Simulation summary

crystal & system & functional & remark & Al 2p3/2 binding energy (referenced to the vacuum level of the adsorbate-free surface, calibrated to one measured line) [eV] \\
\hline
clean α-Al₂O₃(1-102) slab & surface Al atom (bonded to 5 O, and to O of the adsorbate; 0.2 Å below the adsorbate-free surface's top heavy atom; one of 2 alike) beside reacted acetic acid (split into C2H3O2 (on Al) and H (on O)), surface coverage 0.82 nm⁻² & PBEsol ΔSCF on r²SCAN+rVV10 geometries & its calibration, in a metal, may not carry over; other products may be lower & 79.11 \\